Computed values

We ran HISS + transition-state theory with a kT/h prefactor on dangling bond on a silicon atom with two Si and one O nearest neighbors, in the vicinity of the SiO2/Si(001) interface (1.2 Å into the Si from interface 1, total charge +1, reaction: Si-H + H on an anion → bare Si + H2) (remark: one path at one site in one model; the same calculation in HSE06 missed its lab check) and found that its log10 of the zero-point-corrected reverse rate per second (at 125 °C) is 4.5 and its log10 of the zero-point-corrected reverse rate per second (at 400 °C) is 8.2.

We ran HSE06 + transition-state theory with a kT/h prefactor on a Ga dangling bond back-bonded to three As atoms near the Al2O3/In0.5Ga0.5As(110) interface (1.2 Å into the In0.5Ga0.5As from interface 1, the upper (110) face of In0.5Ga0.5As against Al2O3, total charge +1, reaction: Ga-H + H on an anion → bare Ga + H2) (remark: one path at one site in one model; an end point may not be fully relaxed; the products have a lower arrangement; not checked against measurements) and found that its log10 of the zero-point-corrected reverse rate per second (at 125 °C) is 10.5 and its log10 of the zero-point-corrected reverse rate per second (at 400 °C) is 11.7.